First-principles data

Cs2BaSn2S4(010) (C2/m, #12), 4.1 Å slab
functional: LDA
electron affinity: 2.75 eV

Al2BP3, (100)-oriented film, thickness t ≈ 7 Å (ordered-cell indices), N substitution at the outermost P sites
functional: GGA-PBEsol
electron affinity: 4.12 eV

Na2TlPS4 (I-42m), (100) surface, 10.6 Å film
functional: r²SCAN
electron affinity: 2.96 eV

Ga2PBi(110) (I-42d, #122), 10.4 Å slab
functional: WC
electron affinity: 4.09 eV

Ti2Se3(010) (P2_1/m, #11), 7.0 Å slab
functional: GAM
electron affinity: 4.67 eV

BaZrN2(100) (P4/nmm, #129), 8.3 Å slab
functional: HLE17
electron affinity: 1.39 eV

CaAlAsO(11-20) (P6_3mc, #186), 3.9 Å slab
functional: r²SCAN
electron affinity: 2.31 eV

SbAsO3 (P21/c), sheet, 2 layers
functional: HSE06+D3
electron affinity: 1.68 eV